First-principles data

- monoclinic GaB2N2P [Cm], at 15 GPa: GLLB-SC (remark: doubtful) hole mass (harmonic mean over directions) 0.528 m_e
- orthorhombic Sn2ZnO5 [Cmcm]: revTPSS (remark: doubtful) hole mass (harmonic mean over directions) 1.240 m_e
- orthorhombic TaBiSn2O6 [Pmm2]: PBEsol (remark: doubtful) hole mass (harmonic mean over directions) 2.213 m_e
- Y3Sc2In3N8 [Cm]: r2SCAN+rVV10 hole mass (harmonic mean over directions) 0.558 m_e